DFT results

GeSb2Se4 in R3m
functional: LDA
remark: doubtful: the gap is so narrow that the bands may be inverted
conduction-band effective mass: 0.12 m_0

HfS3 in P21/m, sheet, 2 layers
functional: GLLB-SC
directionally averaged hole effective mass (harmonic mean): 0.531 m_0

1T-HfSe2 in P-3m1
functional: PBE+D3(BJ)
unit cell dimension a: 3.720 angstrom
unit cell dimension c: 6.085 angstrom
mass density: 7.661 g/cm3
average distance from each atom to its closest neighbor: 2.670 angstrom
average layer-to-layer distance: 6.085 angstrom
experiment: a = 3.744 Å (CdI2 type), density 7.46 g/cm³

hexagonal zinc sulfide, P substituting for S, 1 in 18
functional: HSE
calculated largest energy gap near the Fermi level: 2.587 eV
calculated ε(lowest unoccupied) − ε(highest occupied): 0.349 eV
total magnetic moment per cell: 1 μ_B
maximum local spin moment: 0.218 μ_B
experiment: undoped ZnS (2H, P63mc): band gap 3.91 eV (2 K, gap at Gamma)

WMo₂S₃Se₃ in #8, two-dimensional crystal, 2 layers
functional: PBE+D3(BJ)
directionally averaged hole effective mass (harmonic mean): 1.141 m_0

Pb2ZrTiO6 in Amm2, (010) surface, 8.0 Å film
functional: GGA-PBEsol
surface energy: 0.76 J/m²

Ga₃AlP₄ in #25, neutral Ga interstitial, 32-atom cell, from the pure elements
functional: GGA-PBE
remark: doubtful: it includes the strain energy of another functional's geometry
formation energy E_f: 3.97 eV

SnGe₃ in #115, neutral Sn antisite on the Ge site (next to 4 Ge), 32-atom cell, Ge-rich
functional: r²SCAN
remark: doubtful: it includes the strain energy of another functional's geometry
formation energy E_f: -0.20 eV

Ti₂CN in #166, neutral N-site vacancy, 28-atom cell, from the pure elements
functional: GGA-PBEsol
formation energy E_f: 2.63 eV

MgTiN₂ in #62, S substituting for N (next to 2 Mg and 3 Ti), 1 in 16
functional: r²SCAN
calculated largest energy gap near the Fermi level: 0.999 eV
calculated ε(lowest unoccupied) − ε(highest occupied): 0.000 eV

CdHgS2 in P3m1, As substituting for S (next to 1 Cd and 3 Hg), 1 in 18
functional: LDA
remark: doubtful
total magnetic moment per cell: 0.499 μ_B
maximum local spin moment: 0.072 μ_B

Ag₃In₂BiO₆(010) in #12, 15.3 Å film
functional: HSEsol
EA: 3.10 eV

ScGaN2 in R-3m, Al substituting for Ga, under +1% of biaxial strain in the (0001) plane ({111} on the underlying cubic axes), 1 in 7
functional: MACE-MPA-0 (machine-learned potential)
substitution energy: -2.15 eV

W3MoS6Se2 in Cm, sheet, 2 layers
functional: SevenNet-l3i5+D3(BJ) (machine-learned potential)
cleavage energy Ecl: 0.58 J/m²

In3Se2S in Cm
functional: PBE+D3(BJ)
unit cell dimension a: 20.11 angstrom
unit-cell edge length b: 3.987 angstrom
unit cell dimension c: 9.421 angstrom
mass density: 5.227 g/cm3
average distance from each atom to its closest neighbor: 2.599 angstrom
conventional-cell β: 115.9 degrees

Ge₄SSeTe₂(010) in #8, 8.0 Å film
functional: HSE06@PBE
EA: 3.84 eV

thallium hexafluorosilicate (Tl₂SiF₆) in #225, neutral Tl-site vacancy, 36-atom cell
functional: GGA-PBEsol
avg. 1NN radial relaxation around the defect (+ outward, − inward): 0.253 angstrom
largest displacement magnitude among host-lattice atoms: 0.296 angstrom

In₃Ga₂Sb₅(100) in #5, 5.0 Å film
functional: GGA-PBE
remark: doubtful: it includes the strain energy of another functional's geometry
surface energy: 0.51 J/m²

Pt2Mo-type MoNi2 in Immm
functional: MACE-MPA-0 (machine-learned potential)
formation energy from the elements: -0.08 eV/atom

Sn₃Se₂S₄ in #2
functional: MACE-MPA-0+D3(BJ) (machine-learned potential)
remark: without LO-TO splitting
ω_max(Γ): 301 cm⁻¹

AlB2P3 in P3m1, (11-20) surface, 5.1 Å film
functional: RPBE
remark: doubtful: it includes the strain energy of another functional's geometry
surface energy: 0.96 J/m²

Sc2InN3 in C2/m, C substituting for N (site 4 of 4), 8.33% C
functional: r²SCAN
unit cell dimension a: 16.79 angstrom
unit-cell edge length b: 3.226 angstrom
unit cell dimension c: 5.617 angstrom
average distance from the impurity site to the 6 nearest atoms: 2.314 angstrom
relative variation of the volume per atom: 0.972 %

zinc-blende cadmium telluride(110) in #216, 14.0 Å film
functional: GLLB-SC
calculated band-gap energy: 2.03 eV
experiment: bulk CdTe (sphalerite, F-43m): band gap 1.5 eV (at Γ)

Sc5InN6 in C2/m, (100) surface, 4.8 Å film
functional: GGA-PBEsol
surface energy: 3.16 J/m²